Simulation summary

amorphous In-Ga-Zn oxide (In:Ga:Zn = 2:1:2), Zn atom (with a share of the trapped electrons; neighbours O at 1.91 and 1.97 Å; nearest metal Ga at 2.49 Å; 1.5 Å from the defect) at an O vacancy (charge 0; the missing O was bonded to 2 In, 1 Ga and 1 Zn; nearest metals Zn at 1.5 Å, Ga at 1.6 Å, In at 2.7 Å, In at 2.7 Å and Zn at 3.2 Å); LAK on r2SCAN geometries (remark: such values missed their lab check; a learned potential made the glass); ⁶⁷Zn NMR quadrupolar coupling parameter C_Q: 44.2 MHz; electric field gradient asymmetry parameter: 0.52
amorphous InZnO_x (In/Zn = 1/2), Zn atom (bonded to 4 O; to 5 O without the defect; 2.81 Å from the defect) at interstitial H (charge -1; as H on metal; nearest metals Zn at 1.8 Å, In at 1.9 Å, In at 2.3 Å, Zn at 2.8 Å and Zn at 3.2 Å); HSE06 on r2SCAN geometries (remark: such values missed their lab check; a learned potential made the glass; usually not the lowest form at this charge; includes a lasting rearrangement of the glass); ⁶⁷Zn NMR quadrupolar coupling parameter C_Q: -19.4 MHz
amorphous Ga-Zn oxide (Ga:Zn = 1:5), Zn atom (bonded to 4 O; 3.73 Å from the defect) at interstitial H (charge -1; as a hydroxyl; nearest metals Ga at 2.4 Å, Zn at 2.6 Å, Zn at 2.7 Å, Zn at 2.8 Å and Zn at 2.8 Å); r²SCAN (remark: such values missed their lab check; a learned potential made the glass; metals trap two of the electrons, and in HSE06 such forms are almost never as stable as charge +1; includes a lasting rearrangement of the glass); ⁶⁷Zn NMR quadrupolar coupling parameter C_Q: -15.4 MHz; electric field gradient asymmetry parameter: 0.88
amorphous GaZnO_x (Ga/Zn = 1/2), Zn atom (with a share of the trapped electrons; neighbours O at 1.93, 2.04 and 2.05 Å; nearest metal Zn at 2.48 Å; 4.13 Å from the defect) at interstitial H (charge -1; as a hydroxyl; nearest metals Zn at 2.3 Å, Zn at 2.4 Å, Zn at 2.6 Å, Zn at 2.7 Å and Ga at 3.0 Å); HSE06 on r2SCAN geometries (remark: such values missed their lab check; a learned potential made the glass; metals trap two of the electrons, and in HSE06 such forms are almost never as stable as charge +1; includes a lasting rearrangement of the glass); ⁶⁷Zn NMR quadrupolar coupling parameter C_Q: -17.9 MHz; electric field gradient asymmetry parameter: 0.49
amorphous GaZnO_x (Ga/Zn = 1/1), Zn atom (bonded to 4 O at 1.94 to 2.02 Å) (the lower in coupling of 2 such), defect-free quenched configuration #5; r²SCAN (remark: such values missed their lab check; a learned potential made the glass); ⁶⁷Zn NMR quadrupolar coupling parameter C_Q: 16.3 MHz; electric field gradient asymmetry parameter: 0.63
amorphous In-Zn oxide (In:Zn = 1:5), Zn atom (bonded to 4 O; 3.54 Å from the defect) at an O vacancy (charge +2; the missing O was bonded to 2 In and 2 Zn; nearest metals In at 2.4 Å, In at 2.5 Å, Zn at 2.6 Å, Zn at 2.6 Å and Zn at 3.4 Å); HSE06 on r2SCAN geometries (remark: such values missed their lab check; a learned potential made the glass); ⁶⁷Zn NMR quadrupolar coupling parameter C_Q: -16.9 MHz
amorphous In-Ga-Zn oxide (In:Ga:Zn = 2:1:3), Zn atom (bonded to 3 O and 1 H; to 4 O without the defect; 1.68 Å from the defect) at an O vacancy holding one H (charge -1; as H on metal; the missing O was bonded to 1 In and 3 Zn; nearest metals In at 1.6 Å, Zn at 2.0 Å, Zn at 2.0 Å, Zn at 2.2 Å and Zn at 3.1 Å); HSE06 on r2SCAN geometries (remark: such values missed their lab check; a learned potential made the glass; it may ionize in a larger cell; metals trap two of the electrons, and in HSE06 such forms are almost never as stable as charge +1); ⁶⁷Zn NMR quadrupolar coupling parameter C_Q: 31.0 MHz
amorphous In-Zn oxide (In:Zn = 1:3), Zn atom (bonded to 4 O; 2.98 Å from the defect) at an O vacancy holding one H (charge +1; as H on metal; the missing O was bonded to 1 In and 3 Zn; nearest metals Zn at 1.8 Å, Zn at 2.0 Å, In at 2.4 Å, Zn at 2.5 Å and Zn at 3.0 Å); HSE06 on r2SCAN geometries (remark: such values missed their lab check; a learned potential made the glass); ⁶⁷Zn NMR quadrupolar coupling parameter C_Q: -18.7 MHz
amorphous GaZnO_x (Ga/Zn = 2/1), Zn atom (bonded to 4 O; 2.98 Å from the defect) at interstitial H (charge -1; as H on metal; nearest metals Ga at 1.6 Å, Zn at 1.8 Å, Zn at 3.0 Å, Ga at 3.4 Å and Ga at 3.4 Å); LAK on r2SCAN geometries (remark: such values missed their lab check; a learned potential made the glass; usually not the lowest form at this charge); ⁶⁷Zn NMR quadrupolar coupling parameter C_Q: 19.4 MHz
amorphous 1:1:2 indium-gallium-zinc oxide, Zn atom (with a share of the trapped electrons; neighbours O at 1.91, 1.95 and 2.02 Å; nearest metal In at 2.60 Å; 2.06 Å from the defect) at an O vacancy with one H 3.1 Å away (charge -1; as H on metal; the missing O was bonded to 2 Ga and 1 Zn; the metals nearest to the vacant site are In at 1.8 Å, Zn at 2.1 Å, Ga at 2.7 Å, In at 3.0 Å and Ga at 3.1 Å); LAK on r2SCAN geometries (remark: such values missed their lab check; a learned potential made the glass; it may ionize in a larger cell; metals trap two of the electrons, and in HSE06 such forms are almost never as stable as charge +1); ⁶⁷Zn NMR quadrupolar coupling parameter C_Q: 23.7 MHz; electric field gradient asymmetry parameter: 0.36
underdense amorphous InGaZnO4 of density 5.53 g/cm³, Zn atom (bonded to 3 O; to 4 O without the defect; 1.69 Å from the defect) at an O vacancy with one H 2.7 Å away (charge -1; as H on metal; the missing O was bonded to 2 In and 1 Zn; the metals nearest to the vacant site are Zn at 1.7 Å, In at 1.7 Å, In at 2.3 Å, Zn at 3.2 Å and In at 3.3 Å); r²SCAN (remark: such values missed their lab check; a learned potential made the glass; metals trap two of the electrons, and in HSE06 such forms are almost never as stable as charge +1; the sign means little, as η is near 1); ⁶⁷Zn NMR quadrupolar coupling parameter C_Q: -10.5 MHz; electric field gradient asymmetry parameter: 0.98
amorphous 1:1:4 indium-gallium-zinc oxide, Zn atom (bonded to 4 O; 3.36 Å from the defect) at an O vacancy (charge 0; the missing O was bonded to 1 Ga and 2 Zn; nearest metals Ga at 1.5 Å, Zn at 1.7 Å, Zn at 2.2 Å, Zn at 3.1 Å and Zn at 3.2 Å); HSE06 on r2SCAN geometries (remark: such values missed their lab check; a learned potential made the glass); ⁶⁷Zn NMR quadrupolar coupling parameter C_Q: 13.5 MHz
amorphous In-Zn oxide (In:Zn = 5:1), Zn atom (bonded to 4 O at 1.91 to 2.04 Å), defect-free, quenched sample 4; r²SCAN (remark: such values missed their lab check; a learned potential made the glass); ⁶⁷Zn NMR quadrupolar coupling parameter C_Q: 29.0 MHz; electric field gradient asymmetry parameter: 0.12
amorphous In-Ga-Zn oxide (In:Ga:Zn = 1:3:6), Zn atom (bonded to 4 O; 2.62 Å from the defect) at an O vacancy holding one H (charge -1; as H on metal; the missing O was bonded to 1 Ga and 3 Zn; nearest metals Zn at 1.5 Å, Ga at 1.7 Å, Zn at 2.0 Å, Zn at 2.3 Å and Ga at 3.5 Å); HSE06 on r2SCAN geometries (remark: such values missed their lab check; a learned potential made the glass; metals trap two of the electrons, and in HSE06 such forms are almost never as stable as charge +1); ⁶⁷Zn NMR quadrupolar coupling parameter C_Q: 22.2 MHz
amorphous In-Ga-Zn oxide (In:Ga:Zn = 5:1:3), Zn atom (bonded to 4 O at 1.93 to 2.04 Å), defect-free, quenched sample 6; r²SCAN (remark: such values missed their lab check; a learned potential made the glass); ⁶⁷Zn NMR quadrupolar coupling parameter C_Q: 20.2 MHz; electric field gradient asymmetry parameter: 0.30
amorphous InZnO_x (In/Zn = 1/1), Zn atom (bonded to 3 O at 1.87 to 1.93 Å), defect-free quenched configuration #5; r²SCAN (remark: such values missed their lab check; a learned potential made the glass); ⁶⁷Zn NMR quadrupolar coupling parameter C_Q: 51.3 MHz; electric field gradient asymmetry parameter: 0.23